DFT results

formula & space group & method & remark & magnetic moment per atom [μB/atom] \\
\hline
V$_2$Cu$_5$O$_{10}$ & P2$_1$/c, #14 & r2SCANh & the magnetic order is undecided & 0.06 \\
NiHfGe & Pnma, #62 & DFT-r2SCAN & - & 0.00 \\
NbLi$_6$CsO$_6$ & R$\bar{3}$m, #166 & DFT-HSE06 & - & 0.00 \\
inverse perovskite Ba$_3$GeO & Pnma, #62 & r2SCAN+rVV10 & - & 0.00 \\
Fe$_2$NdP$_2$ & I4/mmm, #139 & DFT-r2SCAN & 4f moments left out & 0.00 \\
Sc$_5$GeTe$_4$ & R$\bar{3}$m, #166 & DFT-r2SCAN & - & 0.00 \\
Ga$_2$TeSe$_2$ & I4$_1$md, #109 & rev-vdW-DF2 & - & 0.00 \\
AlGa$_3$La$_3$ & C2/m, #12 & r2SCAN+rVV10 & - & 0.13 \\
BaMgSb2 & I4/mmm & r2SCAN+rVV10 & - & 0.00 \\
NiZnGe$_2$O$_6$ & R3, #146 & r2SCAN+U & - & 0.00 \\
CdAg$_2$SiTeS$_3$ & Cm, #8 & B3LYP & - & 0.00 \\
SnCu$_2$Te$_2$Se & Imm2, #44 & r2SCAN+rVV10 & - & 0.00 \\
In$_5$Mg$_6$Sr$_3$ & Immm, #71 & DFT-r2SCAN & - & 0.00 \\
Si$_2$CN$_4$ & Pba2, #32 & r2SCAN+rVV10 & - & 0.00 \\
beta-K2SO4-type dirubidium molybdate & - & r2SCAN+U & - & 0.00 \\
SrI4 & C2/m & DFT-r2SCAN & - & 0.00 \\